Simulation summary

1. ScIn2N3 (space group Cc), Pb substituting for In (site 2 of 2), 1 in 12: hybrid DFT (HSE06) substitution energy E$_{sub}$ 2.45 eV
2. Bi2S2Te (space group R-3m): r²SCAN+rVV10 cell volume per atom 28.8 A^3/atom
3. (11$\bar{2}$0) ScO surface (space group R$\bar{3}$m, #166), 9.8-Å-thick slab: WC theoretical band-gap energy 0.00 eV
4. Y2PdSe (space group R-3m), (11-20) surface, 3.9 Å film: DFT (r2SCAN) N(E) within ~0.2 eV of E$_F$ 0.448 states/eV per atom
5. HfZrNb$_2$S$_8$ (space group C2/m, #12), bromine incorporated on the sulfur sublattice ($\mathrm{Br_{S}}$) (site 1 of 4), 1 in every 16 substituted: r²SCAN+rVV10 N(E) within ~0.4 eV of E$_F$ 0.259 states/eV per atom
6. Mg$_3$Rh$_3$In (space group R$\bar{3}$m, #166), iridium incorporated on the rhodium sublattice ($\mathrm{Ir_{Rh}}$), 1 in every 12 substituted: DFT (r2SCAN) substitution energy E$_{sub}$ 0.38 eV
7. NbMnCoGa, (110) film, about 10 Å thick: DFT-PBEsol lattice parameter a 4.153 Å, b 5.873 Å, average nearest-neighbor distance 2.482 Å, vertical distance between the top and bottom atoms 8.537 Å
8. (1 0 0) YFe$_4$Si$_2$ surface (space group P4$_2$/mnm, #136), 3.5-Å-thick slab: MS-B86bl electron work function 4.31 eV
9. Pb$_3$Sn$_3$SeTe$_5$ (space group P2/m, #10): MACE-MPA-0 (machine-learned potential) (remark: without LO-TO splitting) highest optical phonon frequency at Γ 141 cm^-1
10. (1 0 0) ordered CdSe$_{0.5}$Te$_{0.5}$ surface (space group P4/nmm, #129), 4.2-Å-thick slab: hybrid DFT (HSE06) IP 5.21 eV
11. IrCoGe4 (space group P4/mmm), (101) surface, 13.3 Å film: DFT (LDA) theoretical band-gap energy 0.00 eV
12. Ga$_2$AlB$_2$As$_5$ (space group R3m, #160): PET-OMAD-S (machine-learned potential) arithmetic mean of the Voigt and Reuss shear moduli 47.87 GPa, Hill-averaged Young's modulus 120.6 GPa, elastic modulus C$_{11}$ 147.1 GPa, elastic modulus C$_{12}$ 49.19 GPa, elastic modulus C$_{13}$ 43.36 GPa, elastic modulus C$_{33}$ 188.9 GPa
13. CaAg$_5$ (space group F$\bar{4}$3m, #216), neutral vacancy on the silver sublattice ($\mathrm{V_{Ag}}$) (16-fold site), Ca-rich environment, 24 atoms per supercell: AM05 (remark: doubtful: a label or description may not fit the structure that was computed) formation energy 0.94 eV
14. La$_5$Ge$_2$Te (space group Fmmm, #69), neutral vacancy on the germanium sublattice ($\mathrm{V_{Ge}}$), relative to the pure elements, supercell of 32 atoms: PET-OMat-S (machine-learned potential) formation energy 2.44 eV
15. TiFe$_4$Zn (space group F$\bar{4}$3m, #216): PBEsol+DMFT largest lasting magnetic moment of any d shell in the paramagnetic regime 1.152 μB, largest instantaneous d-electron local moment 2.075 μB
16. (1 0 0) LiCaBi surface (space group Pnma, #62), 15.4-Å-thick slab: hybrid DFT (HSE06) surface formation energy 0.86 J m-2